Computed values

Formula & Symmetry & Case & Method & Remark & Result \\
\hline
tetragonal AlBF$_{4}$ & I-42m & - & PET-MAD-S 1.6 (machine-learned potential) & - & mean atomic volume 14.3 A^3/atom \\
tetragonal In$_{3}$NaP$_{2}$Te$_{2}$ & P-4m2 & (001)-plane biaxial strain: -1% & CHGNet 0.3.0+D3(BJ) (machine-learned potential) & - & energy relative to the unstrained structure 0.189 meV per atom; avg. in-plane stress (+ = tension) -0.089 GPa \\
V3Cu & Cmmm & - & r2SCAN & - & mean atomic volume 12.8 A^3/atom \\
tetragonal PtSr$_{2}$H$_{4}$ & I4/mmm & - & optB88-vdW & - & ΔE$_{f}$ -0.70 eV per atom \\
tetragonal Fe$_{2}$CaSi$_{2}$ & I4/mmm & uniaxial ε_[100] = +2%, ε$_{⊥}$ = 0 & HSE06 & doubtful & lowest zone-centre optic mode frequency (negative when imaginary) 137.4 cm⁻¹ \\
tetragonal SnHf$_{3}$O$_{8}$ & I-42m & (001)-plane biaxial strain: +3.6% & HSE06 & - & calculated electronic band gap 4.88 eV \\
trigonal WTa$_{2}$TiN$_{4}$ & P3m1 & - & PET-OMAD-S (machine-learned potential) & - & ΔE$_{f}$ -1.24 eV per atom \\
trigonal Zn$_{2}$AuY$_{2}$Tb & P-3m1 & - & MACE-MPA-0 (machine-learned potential) & - & modulus of rigidity (Hill average) 30.50 GPa; isotropic Young's modulus in the Voigt–Reuss–Hill (VRH) scheme 79.03 GPa; C$_{11}$ 109.7 GPa; C$_{12}$ 43.65 GPa; C$_{13}$ 40.58 GPa; C$_{33}$ 111.1 GPa \\
orthorhombic TiZr$_{2}$WN$_{4}$ & Pmm2 & - & rev-vdW-DF2 & - & ΔE$_{f}$ -1.46 eV per atom \\
monoclinic ZnCdMg$_{2}$O$_{4}$ & Cm & - & HSE06 & - & calculated E$_{g}$^dir 2.964 eV \\
monoclinic InCl$_{2}$Br & C2/m & - & PET-OMat-S+D3(BJ) (machine-learned potential) & without LO-TO splitting & ω$_{max}$(Γ) 269 cm⁻¹ \\
tetragonal AlBN$_{2}$ & P-4m2 & applied [100]–[001] shear of +1.5% & PBEsol & - & energy relative to the unstrained structure 1.200 meV per atom; shearing stress 3.181 GPa \\
Li3Cl2At & Imm2 & - & HSE06 & - & mean atomic volume 25.0 A^3/atom \\
Zn3Cu & I4/mmm & on the lattice of Au3Cu & PBEsol & - & density of electronic states g(E) within roughly 0.2 eV on either side of the Fermi level 0.345 states/eV per atom; avg. Fermi velocity v$_{F}$ 10.45 10⁵ m/s \\
Ni2Cu2Ge & P-3m1 & - & SevenNet-0 (machine-learned potential) & - & lowest zone-centre optic mode frequency (negative when imaginary) 84.72 cm⁻¹ \\
orthorhombic dicalcium germanate (Ca$_{2}$GeO$_{4}$) & Pbam & - & PBEsol & - & K$_{0}$ 138 GPa \\
MgCu4Al & F-43m & - & LDA & - & calculated electronic band gap 0.00 eV \\
monoclinic Zn$_{2}$Mg$_{2}$S$_{3}$Se & Pm & uniaxial [010] strain of -1.6% & PET-MAD-S 1.6 (machine-learned potential) & - & mean atomic volume 21.8 A^3/atom \\
monoclinic HfSi$_{4}$C$_{5}$ & Cm & - & PET-OMat-S (machine-learned potential) & without LO-TO splitting & ω$_{max}$(Γ) 949 cm⁻¹ \\
TaCo2As2 & P-3m1 & on the lattice of TaCo2P2 & MS0 & - & density of electronic states g(E) within roughly 0.2 eV on either side of the Fermi level 0.435 states/eV per atom \\
orthorhombic Ga$_{3}$InP$_{3}$As & Amm2 & uniaxial ε_[001] = +1%, ε$_{⊥}$ = 0 & r2SCAN & - & lowest zone-centre optic mode frequency (negative when imaginary) 62.05 cm⁻¹ \\
hexagonal WZnN$_{2}$ & P6$_{3}$mc & - & HSE06 & doubtful & calculated electronic band gap 0.33 eV \\
TiW2Mo2C5 & P3m1 & - & SCAN & - & calculated electronic band gap 0.00 eV \\
Y2NiAg & Amm2 & +4.5% shear strain between [001] and [100] & MACE-MPA-0 (machine-learned potential) & - & lowest zone-centre optic mode frequency (negative when imaginary) 83.79 cm⁻¹ \\
tetragonal CdK$_{2}$SiTe$_{4}$ & I-42m & - & r2SCAN & - & calculated E$_{g}$^dir 1.446 eV \\
trigonal In$_{4}$NP$_{2}$Sb & P3m1 & - & r2SCAN & - & density of electronic states g(E) within roughly 0.2 eV on either side of the Fermi level 0.091 states/eV per atom \\
cubic Mo$_{2}$Nb & Fd-3m & - & r²SCAN+rVV10 & - & mean atomic volume 17.0 A^3/atom \\
trigonal BiMgAu & P3m1 & - & HSE06 & - & lowest zone-centre optic mode frequency (negative when imaginary) 51.89 cm⁻¹ \\
Ru2Al3 & P-3m1 & - & r²SCAN+D3(BJ) & - & mean atomic volume 15.1 A^3/atom \\
TaRh2Al & P4/mmm & - & LDA & - & lowest zone-centre optic mode frequency (negative when imaginary) 133.5 cm⁻¹ \\
CsH2N & P21/m & - & HSEsol & - & calculated electronic band gap 3.20 eV \\
rhombohedral Tl$_{2}$SnSe$_{2}$O$_{8}$ & R-3m & - & PBEsol & - & K$_{0}$ 35 GPa \\